Calculated properties

According to PW91, cristobalite-type BPO4 (at 3 GPa) (remark: doubtful) has a hole effective mass (harmonic mean over directions) of 2.278 m0.

At the PBEsol level, BeZnS2 (space group P3m1) shows a hole effective mass (harmonic mean over directions) of 0.548 m0, a G_VRH of 44.53 GPa, a VRH Young's modulus of 113.9 GPa, a single-crystal elastic constant C11 of 142.6 GPa and a single-crystal elastic constant C12 of 57.38 GPa.

At the rSCAN level, CdBeSSe (space group #156) shows a hole effective mass (harmonic mean over directions) of 0.511 m0.

According to WC, rock-salt BaTe has a hole effective mass (harmonic mean over directions) of 0.346 m0.

According to r2SCAN, O3-LiCoO2 (at 15 GPa) (remark: doubtful) has a hole effective mass (harmonic mean over directions) of 3.120 m0.

According to r2SCAN, In3BN4 (space group R-3m) has a hole effective mass (harmonic mean over directions) of 0.574 m0.

At the LDA level, ScAlN2 (space group R-3m) (+1.6% biaxial strain in the (0001) plane, other dimensions held) shows a hole effective mass (harmonic mean over directions) of 0.474 m0, a ΔE vs. the undeformed cell of 9.174 meV/atom and a mean in-plane stress σ_∥ (positive = tensile) of 9.354 GPa.

At the PBE+D3(BJ) level, T2-MgAl2C2 (space group #164) (+0.8% biaxial strain in the (11-20) plane) (remark: doubtful) shows a hole effective mass (harmonic mean over directions) of 0.629 m0.

At the PBE level, rock-salt SrTe (space group Fm-3m) (+1.2% biaxial strain in the (110) plane) shows a hole effective mass (harmonic mean over directions) of 0.355 m0, a ΔE vs. the undeformed cell of 2.056 meV/atom and a mean in-plane stress σ_∥ (positive = tensile) of 0.742 GPa.

At the PBEsol level, GaB2N2P (space group #119) (+2.4% biaxial strain in the (001) plane) shows a hole effective mass (harmonic mean over directions) of 0.350 m0, a G_VRH of 151.5 GPa, a VRH Young's modulus of 358.5 GPa, a single-crystal elastic constant C11 of 397.4 GPa and a single-crystal elastic constant C12 of 29.07 GPa.

According to LDA, Ga2AlP2N (space group #119) has a hole effective mass (harmonic mean over directions) of 0.261 m0, a G_VRH of 57.46 GPa, a VRH Young's modulus of 147.8 GPa, a single-crystal elastic constant C11 of 209.6 GPa and a single-crystal elastic constant C12 of 50.13 GPa.

At the PBEsol level, GaBPSb (space group #156) (+2% biaxial strain in the (0001) plane) shows a hole effective mass (harmonic mean over directions) of 0.219 m0, a ΔE vs. the undeformed cell of 10.58 meV/atom and a mean in-plane stress σ_∥ (positive = tensile) of 4.312 GPa.

According to PBE+D3(BJ), InAl3P2As2 (space group #115) has a hole effective mass (harmonic mean over directions) of 0.263 m0.

According to r2SCAN, wulfenite (PbMoO4) has a hole effective mass (harmonic mean over directions) of 1.297 m0.

At the PBE+D3(BJ)+SOC level, CdTe (+2.4% biaxial strain in the (001) plane, other dimensions held) (remark: doubtful: the gap is so narrow that the bands may be inverted) shows a hole effective mass (harmonic mean over directions) of 0.069 m0. When unstrained CdTe (F-43m) is measured, the hole mass is 0.72 m_e.

According to PBE+D3, zinc-blende AlP (space group F-43m) (-0.5% biaxial strain in the (001) plane) has a hole effective mass (harmonic mean over directions) of 0.353 m0, a ΔE vs. the undeformed cell of 0.412 meV/atom and a mean in-plane stress σ_∥ (positive = tensile) of -0.643 GPa.